DFT results

bixbyite In2O3 [Ia-3], Al on In's site next to Mg on In's site, charge 0, spin 1/2, on the In site with 6 O at a mean 2.18 Å and the In site with 6 O at a mean 2.19 Å, about C1 symmetry, nucleus: In with 6 O at 2.10 to 2.28 Å, 4.67 Å from the atom with the most spin / DD-PBE0 on HSE06 geometries (remark: a lower, rearranged state exists; the isotropic part lacks core polarization) / A_iso(¹¹⁵In): -51.9 MHz / b(¹¹⁵In) (A∥ = a + 2b): 3.40 MHz
amorphous InGaZnO4 with a low mass density of 5.53 g cm⁻³, Zn atom (bonded to 5 O; 3.67 Å from the defect) at interstitial H (charge +1; as a hydroxyl; nearest metals Ga at 2.3 Å, Zn at 2.4 Å, Zn at 2.5 Å, Zn at 2.5 Å and Ga at 2.9 Å) / DFT (r2SCAN) (remark: not checked against measurements; a learned potential made the glass; without the cell's charged background, about 0.2 eV higher per unit of positive charge; with the core hole its sign may differ) / ΔEB(Zn 1s, initial state) with respect to the pristine-film Zn average: -0.13 eV / initial-state zinc 1s core-electron binding energy minus that of the same atom without the defect: 0.16 eV
bare, unpassivated (110) InP, surface In atom (bonded to 3 P, and to N of the adsorbate; 0.4 Å below the adsorbate-free surface's top heavy atom; one of 2 alike) beside intact adsorbed Hf(NMe2)4, coverage 0.68 per nm² / PBEsol ΔSCF on r2SCAN+rVV10 geometries (remark: its lab check passed, but had no case like this; its calibration, in a metal, may not carry over) / In 3d5/2 binding energy (referenced to the vacuum level of the adsorbate-free surface, calibrated to one measured line): 449.04 eV
amorphous Ga-Zn oxide (Ga:Zn = 2:1), O atom (bonded to 2 Ga and 1 Zn at 1.83 to 2.02 Å), defect-free, quenched sample 7 / DFT (r2SCAN) (remark: such values missed their lab check; a learned potential made the glass) / ¹⁷O quadrupolar coupling constant C_Q: 5.04 MHz / quadrupolar asymmetry parameter ηQ: 0.52
ordered Hf0.5Zr0.5O2 [Pc], vacancy–scandium defect pair (V_O–Sc_Hf), an ordered alloy, in its lowest form at each charge / hybrid DFT (HSE06) (remark: the supercell may bias an open shell's anisotropy; not checked against measurements) / lowest principal elastic dipole moment at charge 0 (positive sign: defect expands the lattice): -3.8 eV / P2 (q = 0), elastic dipole tensor eigenvalue with P1 ≤ P2 ≤ P3 (positive for expansion): -0.1 eV / elastic dipole tensor, max. principal value (q = 0, > 0 for expansion): 1.7 eV
GaN (gallium(III) nitride), sulfur–lithium defect pair (S_N–Li_Ga), charge 0, spin 1/2, about Cs symmetry, nucleus: N with 3 Ga at 1.94 to 1.97 Å and 1 Li at 2.23 Å, with the most spin / r2SCAN on HSE06 geometries / CQ(¹⁴N): 3.58 MHz / integrated spin magnetization in the atom's Voronoi volume: 0.702 electrons
amorphous In-Ga-Zn-O (In:Ga:Zn = 3:2:1), O atom (of a hydroxyl; neighbours Ga at 1.99 Å (which has 5 O), In at 2.25 Å (6 O), In at 2.28 Å (6 O); H at 1.008 Å; 1.01 Å from the defect) at interstitial H (charge +1; as a hydroxyl; nearest metals In at 2.6 Å, In at 2.6 Å, Ga at 2.6 Å, Ga at 2.7 Å and In at 3.0 Å) / HSE06 on r2SCAN geometries (remark: such values missed their lab check; a learned potential made the glass) / ¹⁷O quadrupolar coupling constant C_Q: -4.19 MHz / quadrupolar asymmetry parameter ηQ: 0.78
INT2 for Ga–As cleavage by HF in the GaAs cluster model Ga(OH)2(H2O)-AsH2 in aqueous solution, no further explicit waters, etchant at 1 mol/L, a path on which the metal first binds the new group; at this point: with the bond whole and a new group other than water on the metal / ωB97M-V/SMD//B3LYP-D4 / Wiberg bond index of the Ga–As bond to the leaving group: 0.69 / intrinsic atomic orbital partial charge on the central gallium atom: 1.25 e / intrinsic atomic orbital (IAO) charge of the departing arsenic: 0.39 e / Wiberg bond order of the new Ga–F bond: 0.55